Calculations on the (112̄0) surface plane of aluminum diboride in P6/mmm, hexagonal (d_slab = 4.5 Å) with PET-OMat-S (machine-learned potential) yield a surface energy of 2.13 J/m2.
With PW91, we obtain for the (112̄0) surface plane of GaIn₂SbAs₂ in P3m1, trigonal (d_slab = 8.6 Å) (remark: doubtful: it includes the strain energy of another functional's geometry) a surface energy of 0.35 J/m2.
Calculations on the (112̄0) surface plane of In₄NP₂As in R3m, rhombohedral (d_slab = 10.1 Å) with RPBE (remark: doubtful: it includes the strain energy of another functional's geometry) yield a surface energy of 0.26 J/m2.
With PW91, we obtain for the (0001) surface plane of Bi₂Mg₂Ca in P3̄m1, trigonal (d_slab = 22.8 Å) (remark: doubtful: it includes the strain energy of another functional's geometry) a surface energy of 0.48 J/m2.
Calculations on the (112̄0) surface plane of In₄NPAs₂ in R3m, rhombohedral (d_slab = 4.1 Å) with PET-OMat-S (machine-learned potential) yield a surface energy of 0.29 J/m2.
With PET-OMat-S (machine-learned potential), we obtain for the (001) surface of CoNiSi2 in P21 (8.9 Å film) a surface energy of 1.17 J/m2.
Calculations on the (112̄0) surface plane of Cd₄As₂S in P3m1, trigonal (d_slab = 4.4 Å) with PBE (remark: doubtful: it includes the strain energy of another functional's geometry) yield a surface energy of 0.19 J/m2.
Calculations on the (112̄0) surface plane of ordered AlP₀.₅As₀.₅ in R3m, rhombohedral (d_slab = 9.9 Å) with PBE+D4 yield a surface energy of 1.03 J/m2.
Calculations on the (112̄0) surface plane of ordered Ga₀.₅Al₀.₅N in P3m1, trigonal (d_slab = 7.9 Å) with PBEsol+D3 (remark: doubtful: it includes the strain energy of another functional's geometry) yield a surface energy of 2.53 J/m2.
Calculations on the (010) surface of YScInN3 in Imm2 (7.1 Å film) with PET-OMat-S (machine-learned potential) yield a surface energy of 0.88 J/m2.
With LDA, we obtain for the (100) surface plane of FeB-type hafnium monosilicide (d_slab = 13.6 Å) (remark: doubtful: it includes the strain energy of another functional's geometry) a surface energy of 2.75 J/m2.
Calculations on the (100) surface plane of NbTiO₄ in I4̄m2, tetragonal (d_slab = 7.8 Å) with PBEsol yield a surface energy of 0.66 J/m2.